Calculated properties

Calculations on the (0001) surface of lead bismuth telluride Pb5Bi2Te8 (P-3m1, No. 164) with r2SCAN+rVV10 yield a γ_surf of 0.15 J/m^2.
Calculations on the (011) surface of barium indium selenide BaIn2Se4 (Fddd, No. 70) with r2SCAN+rVV10 yield a γ_surf of 0.45 J/m^2.
With r²SCAN, we obtain for the (10-10) surface of Hf5Ge3B (P63/mcm, No. 193) a γ_surf of 1.73 J/m^2.
Calculations on the (331) surface of La-Mg-Al compound LaMgAl4 (F-43m, No. 216) with r²SCAN yield a γ_surf of 0.80 J/m^2.
Calculations on the (20-21) surface of NiAs-type RhTe with r2SCAN+rVV10 yield a γ_surf of 0.72 J/m^2.
Calculations on the (011) surface of Ti7SnNb8Sb8O48 (P1) with r²SCAN yield a γ_surf of 0.93 J/m^2.
With r²SCAN, we obtain for the (001) surface of Mn-Fe-Al compound Mn2FeAl3 (P4/mmm, No. 123) a γ_surf of 2.25 J/m^2.
Calculations on the (031) surface of Zr-Fe-Co compound ZrFeCo (Imma, No. 74) with r²SCAN yield a γ_surf of 2.41 J/m^2.
Calculations on the (010) surface of lithium aluminum sulfide LiAlS2 (Pna21, No. 33) with r2SCAN+rVV10 yield a γ_surf of 0.76 J/m^2.
With r²SCAN, we obtain for the (001) surface of Sr-Mg-Ga compound SrMg3Ga2 (C2/m, No. 12) a γ_surf of 0.81 J/m^2.
With r²SCAN, we obtain for the (110) surface of Ga2TeSe2 (I41md, No. 109) a γ_surf of 0.40 J/m^2.
Calculations on the (20-1) surface of manganese rhodium titanium sulfide Mn2RhTi2S8 (C2/m, No. 12) with r²SCAN (remark: may be polar) yield a γ_surf of 0.57 J/m^2.
With r²SCAN, we obtain for the (11-20) surface of Mg3Pd3Zn2 (R3m) a γ_surf of 1.09 J/m^2.
With PBEsol, we obtain for the (101) surface of La17Sc6SbO36 (P1) (remark: may be polar) a γ_surf of 0.99 J/m^2.
With r²SCAN, we obtain for the (021) surface of Ba6La2Ga4O15 (Cc) a γ_surf of 0.90 J/m^2.
With r²SCAN, we obtain for the (111) surface of B19 Mg0.5Cd0.5 a γ_surf of 0.67 J/m^2.
Calculations on the (100) surface of Y2SiTe (I41/amd, No. 141) with r²SCAN yield a γ_surf of 0.58 J/m^2.
With r²SCAN, we obtain for the (102) surface of AgCu2SbTe4 (I-42m, No. 121) a γ_surf of 0.28 J/m^2.
With r²SCAN, we obtain for the (100) surface of Ho5Tl2Ga (I4/mcm) a γ_surf of 1.25 J/m^2.
With PBEsol, we obtain for the (10-11) surface of Cu2ZrSn (P63/mmc) a γ_surf of 1.65 J/m^2.
With r²SCAN, we obtain for the (101) surface of Si2BSb (I-42d) a γ_surf of 1.15 J/m^2.
Calculations on the (10-19) surface of rhodium boride Rh5B4 (P63/mmc, No. 194) with r²SCAN yield a γ_surf of 2.19 J/m^2.
With r²SCAN, we obtain for the (101) surface of platinum hafnium sulfide Pt31HfS32 (Imm2, No. 44) a γ_surf of 1.11 J/m^2.
With r2SCAN+rVV10, we obtain for the (111) surface of lanthanum iridium arsenide LaIr2As2 (P4/nmm, No. 129) a γ_surf of 1.25 J/m^2.
Calculations on the (10-3) surface of hafnium selenide HfSe3 (P21/m, No. 11) with r2SCAN+rVV10 yield a γ_surf of 0.33 J/m^2.
Calculations on the (110) surface of zinc hafnium nitride ZnHfN2 (Pna21, No. 33) with r2SCAN+rVV10 (remark: may be polar) yield a γ_surf of 2.02 J/m^2.
Calculations on the (101) surface of mercury cadmium technetium telluride Hg3Cd8TcTe12 (P1, No. 1) with r2SCAN+rVV10 yield a γ_surf of 0.44 J/m^2.
Calculations on the (301) surface of Mg3Hg12WS16 (I-43m) with r2SCAN+rVV10 (remark: perhaps lowered by a distortion) yield a γ_surf of 0.32 J/m^2.
Calculations on the (112) surface of ordered MgSe0.5S0.5 (P-4m2, No. 115) with r²SCAN yield a γ_surf of 0.59 J/m^2.
Calculations on the (110) surface of In31ZrTe16S32 (Cm, No. 8) with r2SCAN+rVV10 yield a γ_surf of 0.50 J/m^2.
With r2SCAN+rVV10, we obtain for the (10-13) surface of Rb3Bi2I6Cl3 (P-3m1, No. 164) a γ_surf of 0.17 J/m^2.
With r²SCAN, we obtain for the (02-21) surface of BaGe4O9 (P321, No. 150) a γ_surf of 1.13 J/m^2.